Computed values

Calculations on Zn2GeSe4 [I-42m] with r²SCAN+rVV10 yield a hole Fröhlich coupling constant α of 1.11, a hole Fröhlich polaron binding energy E_pol of 31.0 meV, a mean longitudinal optical phonon energy ħω_LO of 28 meV and an ε_static (polaron model input) of 9.5.

Calculations on K2Sc2Se3S [Pm] with r²SCAN+rVV10 yield a hole Fröhlich coupling constant α of 1.54, a hole Fröhlich polaron binding energy E_pol of 54.1 meV, a mean longitudinal optical phonon energy ħω_LO of 35 meV and an ε_static (polaron model input) of 13.2.